Simulation summary

a Si dangling bond (backed by three N) with added F near the interface of Si3N4 on GaN(1-100), 4.5 Å into the amorphous Si3N4 from interface 1 by HISS (remark: one site in one model; shallow levels aren't counted; a lower structure may be missing) => q (E_VBM ≤ EF ≤ E_CBM, GaN) 0.00 e
Ga_Al substitutional defect near the Al2O3/GaN(0001) interface, amorphous Al2O3 on GaN(0001) (Ga face), interface no. 1, 2.8 Å from the interface into the Al2O3, site with 6 O nearest neighbours by TASK (remark: one site in one model; shallow levels aren't counted) => q (E_VBM ≤ EF ≤ E_CBM, GaN) 0.00 e